## AgLa₄Sc in P4/mmm, No. 123
r²SCAN results
ρλ product along the least favorable axis: 43.4 ×10⁻¹⁶ Ω m²
transport spin polarization: -33 %

## AlMnTa₆ in Pm3̄, No. 200
r²SCAN results
absorption cross section per unit volume of a small sphere in water from 400 to 700 nm: 13 μm²/μm³
absorption cross section per unit volume of a small sphere in water from 700 to 1350 nm: 3.0 μm²/μm³

## F₆NiPu in R3̄, No. 148
r2SCAN+U results
elastic constant C15: -7.5 GPa

## AuGa₂Y₂ in C2/m, No. 12
r²SCAN results
number of 4p electrons per gallium atom in filled states: 2.5
band center ε_4p − EF of occupied Ga states: -2.26 eV

## La4Ag2Au5 in P2/m
r²SCAN results
absorption cross section per unit volume of a small sphere in water from 400 to 700 nm: 31 μm²/μm³
absorption cross section per unit volume of a small sphere in water from 700 to 1350 nm: 5.3 μm²/μm³

## Co₂Fe₂Ni₅ in C2/m, No. 12
r²SCAN results
shortest Co–Ni bond length: 2.45 Å
shortest Fe–Co bond length: 2.46 Å
nearest-neighbour Ni–Ni distance: 2.46 Å

## AlAu₂BaGa in I4̄m2, No. 119
r²SCAN results
electronic DOS at the Fermi energy: 0.54 per eV per atom

## Ga₃La₂Mg₆ in P6̄2m, No. 189
r²SCAN results
L* (CIELAB colour): 81
CIELAB a* (+ red, − green): 0.00
b* (CIELAB color): 3
CIELAB chroma C*: 3

## CrCsF₆Pb in Imma, No. 74
r2SCAN+U results
spacing between the uppermost valence band and the next one of like spin: 0.00 eV

## Ag₆GeMg in P4/mmm, No. 123
r²SCAN results
elastic constant C11: 140 GPa
elastic constant C12: 49.4 GPa
elastic constant C13: 82.8 GPa
elastic constant C33: 110 GPa
elastic constant C44: 39.4 GPa
elastic constant C66: 3.5 GPa

## AgCaTe₃Y in Pnma, No. 62
r2SCAN+rVV10 results
formation enthalpy: -1.36 eV per atom

## SrCaSiO4 in P21/m
r²SCAN results
absolute value of eQV_zz/h at the calcium nucleus: 2.65 MHz
frequency of the uppermost Ca NQR line: 0.551 MHz
main component Vzz of the EFG tensor at Si: 1.02 ×10²¹ V/m²
(Vxx − Vyy)/Vzz at the Si site: 0.51

## B₂₀Na₃ in Cmmm, No. 65
r²SCAN results
B 2p contribution to N(EF) in states per eV per B atom: 0.093

## MoNb in P4/nmm, No. 129
r²SCAN results
number of 4d electrons per niobium atom in filled states: 4.2
band center ε_4d − EF of occupied Nb states: -2.01 eV
number of 4d electrons per molybdenum atom in filled states: 5.2
band center ε_4d − EF of occupied Mo states: -2.24 eV

## AlLiNa₂Sb₂ in Ibam, No. 72
HSE results
calculated band gap: 1.08 eV

## Pt in I4/mmm, No. 139
r²SCAN results
ρλ product along the least favorable axis: 7.40 ×10⁻¹⁶ Ω m²

## NiSrZn in P6̄m2, No. 187
r²SCAN results
reflectance at 450 nm: 60 %
reflectance at 550 nm: 54 %
reflectance at 633 nm: 57 %
reflectance at 650 nm: 57 %

## Al₂Ga₂LaMg in P3̄m1, No. 164
r²SCAN results
bulk modulus: 68 GPa

## Al₆LaY₂ in P6/mmm, No. 191
r²SCAN results
remark: metallic, and in good metals electrons carry most of the heat
K/μ: 1.25
compressional wave velocity: 6.07 km s⁻¹
speed of sound (transverse waves): 3.77 km s⁻¹
mean sound velocity vm: 4.16 km s⁻¹
Debye temperature θD: 441 K
minimum lattice contribution to the thermal conductivity: 0.96 W m⁻¹ K⁻¹

## AsSb₂Sn₆Te₃ in C2/m, No. 12
r2SCAN+rVV10 results
elastic constant C11: 84.7 GPa
elastic constant C12: 37.4 GPa
elastic constant C13: 45.1 GPa
elastic constant C22: 78.8 GPa
elastic constant C23: 45.2 GPa
elastic constant C33: 75.3 GPa

## Cu₃S₂Te in C2/m, No. 12
r²SCAN results
bare plasma frequency ωpl: 2.63 eV
rms Fermi velocity ⟨v_F²⟩^(1/2): 3.09 ×10⁵ m/s
ρ·λ: 23.8 ×10⁻¹⁶ Ω m²
lowest free-carrier plasma energy: 2.10 eV
largest principal plasma frequency: 3.33 eV
ρλ along the most favorable axis: 15.4 ×10⁻¹⁶ Ω m²

## AlCuLa₄ in P2₁/m, No. 11
r²SCAN results
bare plasma frequency ωpl: 2.31 eV
rms Fermi velocity ⟨v_F²⟩^(1/2): 2.53 ×10⁵ m/s
ρ·λ: 25.0 ×10⁻¹⁶ Ω m²
lowest free-carrier plasma energy: 2.20 eV
largest principal plasma frequency: 2.43 eV
ρλ along the most favorable axis: 22.5 ×10⁻¹⁶ Ω m²

## In₃N₂Zr₇ in Cmmm, No. 65
r²SCAN results
Zr 4d contribution to N(EF) in states per eV per Zr atom: 0.76
In 5s contribution to N(EF) in states per eV per In atom: 0.009
In 5p contribution to N(EF) in states per eV per In atom: 0.14
N 2p contribution to N(EF) in states per eV per N atom: 0.070

## CaO₆SeTi in P3̄1c, No. 163
r²SCAN results
E above hull: 113 meV per atom
atomization energy per atom: 5.13 eV per atom
mass per unit volume: 4.05 g/cc

## AcN₂OTa in P1, No. 1
r²SCAN results
average partial charge on actinium by Bader partitioning: 2.17 e
average partial charge on tantalum by Bader partitioning: 2.67 e
average partial charge on oxygen by Bader partitioning: -1.42 e
average partial charge on nitrogen by Bader partitioning: -1.71 e

## C₄H₁₆N₂O₈S₂Zn in C2/m, No. 12
r2SCAN+rVV10 results
K/μ: 3.12
compressional wave velocity: 3.87 km s⁻¹
speed of sound (transverse waves): 1.84 km s⁻¹
mean sound velocity vm: 2.07 km s⁻¹
Debye temperature θD: 294 K
minimum lattice contribution to the thermal conductivity: 0.96 W m⁻¹ K⁻¹

## C₂Ta₂Zr in Immm, No. 71
r²SCAN results
shear modulus: 143 GPa
E-modulus: 352 GPa
Poisson's ratio: 0.23
mass per unit volume: 11.4 g/cc
bulk modulus B: 214 GPa
Ranganathan–Ostoja-Starzewski anisotropy index: 0.59

## NaTlGaI3 in P21/m
r2SCAN+rVV10 results
number of 6s electrons per thallium atom in filled states: 1.9
barycentre of the filled part of the Tl 6s band referenced to the valence band edge Ev: -4.81 eV
number of 6p electrons per thallium atom in filled states: 1.0
number of 4s electrons per gallium atom in filled states: 1.5
barycentre of the filled part of the Ga 4s band referenced to the valence band edge Ev: -4.75 eV
number of 4p electrons per gallium atom in filled states: 1.5

## Sr5Ca2Sn3N2 in Cmmm
r²SCAN results
imaginary dielectric function ε2 (interband only) at 0.5 eV: 9.6
imaginary dielectric function ε2 (interband only) at 0.75 eV: 6.9
imaginary dielectric function ε2 (interband only) at 1 eV: 5.4
imaginary dielectric function ε2 (interband only) at 1.25 eV: 8.1
imaginary dielectric function ε2 (interband only) at 1.5 eV: 10
imaginary dielectric function ε2 (interband only) at 2 eV: 9.5

## CCaGeY₂ in P4/mmm, No. 123
r²SCAN results
imaginary dielectric function ε2 (interband only) at 3 eV: 15
imaginary dielectric function ε2 (interband only) at 5 eV: 6.6

## Ir₉Nb₂Rh in P4/mmm, No. 123
r²SCAN results
absorption cross section per unit volume of a small sphere in water from 400 to 700 nm: 7.7 μm²/μm³
absorption cross section per unit volume of a small sphere in water from 700 to 1350 nm: 3.1 μm²/μm³

## Sc5NiAl4 in P4/mmm
r²SCAN results
cell volume per atom: 18.5 Å3/atom